1. (112̄4) NiAs-type MgTe surface (P6₃/mmc, hexagonal): DFT (r2SCAN) ionization potential 5.28 eV
2. (100) CdNd₂Te₄ surface (Fd3̄m, cubic): DFT (r2SCAN) (remark: 4f levels left out) ionization potential 5.45 eV
3. InBAs2 (I-42d), (102) surface: r²SCAN+rVV10 ionization potential 5.10 eV
4. (100) Cu₃O₆W surface (Pa3̄, cubic): DFT (r2SCAN) ionization potential 6.93 eV
5. CaZn4Se5 (P213), (110) surface: r²SCAN+rVV10 ionization potential 5.84 eV
6. Sr2C3 (C2/m), (010) surface: r²SCAN+rVV10 ionization potential 2.76 eV
7. (111) Lu₂O₇Zr₂ surface (C2/m, monoclinic): DFT (r2SCAN) ionization potential 6.33 eV
8. B13C3N12 (P-3m1), (0001) surface: DFT (r2SCAN) ionization potential 5.29 eV